Computed values

CuCdBS3 [Cc], (001) surface | r2SCAN+rVV10 | surface energy per unit area: 0.54 J/m^2
Hf2ZrN4 [Cmcm] | r²SCAN | magnetic moment: 0.00 μB/atom
Bi2ThO4Cl2 [I4/mmm] | HSE06 | calculated minimum direct energy gap: 3.87 eV | theoretical density: 8.10 g cm⁻³ | E_compound − E_competing phases: 33 meV/atom
MoSi2-type Hf2Cu [I4/mmm] | r2SCAN+rVV10 | bulk modulus B0: 130 GPa
Li3SrN3 [P1] | r²SCAN | formation enthalpy: -0.45 eV/atom
ZnGaON [P3m1], temperature: 300, grain: 20 | Boltzmann equation in PET-MAD, on a structure that the potential relaxed and DFT didn't | mean lattice thermal conductivity κL at 300 K (BTE, machine learning potential): 72.85 W/mK | largest principal value of the lattice thermal conductivity tensor at 300 K (machine learning interatomic potential, phonon BTE): 76.70 W/mK | lattice contribution to the thermal conductivity at 300 K, minimized over direction (Boltzmann equation, ML interatomic potential): 65.16 W/mK | max-to-min anisotropy ratio of the phonon thermal conductivity at 300 K from BTE calculations with a machine-learned force field: 1.18 | isotopically pure mean κL at 300 K (MLIP, BTE): 79.57 W/mK | average phonon broadening relative to mode frequency at 300 K from the BTE with a machine-learning force field: 0.70 %
CdAl2S4 [Imma] | r²SCAN | theoretical density: 2.90 g cm⁻³ | E_compound − E_competing phases: 41 meV/atom | cohesive energy (E_coh): 3.99 eV/atom [experiment: CdAl2S4 (tetragonal, I-4): density = 3.062 g/cm³ (calculated from X-ray lattice parameters)]
Ca2BiMnTe4 [Imma] | r²SCAN | bulk modulus B0: 46 GPa
LiInGa2 [P4/mmm] | isotropic Eliashberg theory in PBEsol | isotropic Eliashberg Tc: 4.4 K
Hg11ZnS12 [P1], temperature: 600, bands: hse06, carriers: electrons, doping: 19 | strained cells' stresses (r2SCAN) | longitudinal elastic constant cl (input to AMSET): 33 GPa
La4RhH12 [Im-3m] | r²SCAN | magnetic moment: 0.00 μB/atom
Pt12Si5B [P-62m], element: B | a learned potential, harmonic, on a structure that the potential relaxed and DFT didn't | lowest Γ-point optical phonon frequency from a machine-learned potential (negative if imaginary): 12 cm⁻¹ | highest Γ-point phonon frequency without LO-TO splitting (machine-learning potential): 400 cm⁻¹ | lowest cell-doubling zone-boundary phonon frequency (MLIP, imaginary modes shown as negative): -14 cm⁻¹ | frequency of the most unstable phonon mode with a machine-learned interatomic potential (negative, or 0 if all modes are stable): -29 cm⁻¹ | upper limit of the phonon spectrum predicted by an ML potential: 417 cm⁻¹